BaSrI4 [R-3m] by DFT-HSE06 → formation energy from the elements -2.0 eV/atom
ZrV2Ga4 [I4/mmm] by DFT-PBEsol → formation energy from the elements -0.5 eV/atom
barium titanate [R-3] by DFT-r2SCAN → formation energy from the elements -3.3 eV/atom [measured: BaTiO3 (P4mm): formation enthalpy -394.8 kcal/mol]
Cr3C [Immm] by DFT-HSE06 → formation energy from the elements 0.9 eV/atom
HfSn2O6 [Cm] by DFT-PBEsol → formation energy from the elements -2.3 eV/atom
Ir2NiAu2 [R-3m] by DFT (LDA) (remark: doubtful: it includes the strain energy of another functional's geometry) → formation energy from the elements 0.3 eV/atom
Sc3Cu3SiGe2 [P-62m] by DFT-r2SCAN → formation energy from the elements -0.7 eV/atom
Sc8In2AlGa [Imm2] by DFT-r2SCAN → formation energy from the elements -0.5 eV/atom
MgCdHgS3 [Imm2] by DFT-PBEsol → formation energy from the elements -0.8 eV/atom
InGa4Al3N8 [R3m] by DFT-HSE06 → formation energy from the elements -0.8 eV/atom
TaNi6In [P4/mmm] by MACE-MPA-0 (machine-learned potential) → formation energy from the elements -0.3 eV/atom
BaSr2CaTe4 [P2/m] by PET-MAD-S 1.6+D3(BJ) (machine-learned potential) → formation energy from the elements -2.1 eV/atom